First-principles data

compound & system & theory & remark & initial-state oxygen 1s core-electron binding energy minus its mean value in the film without defects [eV] & initial-state oxygen 1s core-electron binding energy minus that of the same atom without the defect [eV] \\
\hline
a-InGaZnO$_4$ (cooling rate 3 K/ps) & O atom (bonded to 2 In and 1 Ga; 3.98 Å from the defect) at an O vacancy (charge +2; the missing O was bonded to 2 Ga and 1 Zn; nearest metals Ga at 1.9 Å, Zn at 1.9 Å, Ga at 2.0 Å, Zn at 3.2 Å and Zn at 3.3 Å) & r2SCAN & not checked against measurements; a learned potential made the glass; without the cell's charged background, about 0.2 eV higher per unit of positive charge; with the core hole its sign may differ & 0.13 & 0.14 \\